First-principles data

crystal	system	theory	remark	segregation energy from a substitutional site in bulk Al (negative if bound) [eV]
cadmium impurity at the CSL Σ9 (221)[1-10] symmetric tilt boundary in fcc aluminum	solute on the Al site 2.5 Å away from the interface plane, boundary area of 0.96 nm² per solute atom	r2SCAN meta-GGA	this method missed its lab check	-0.19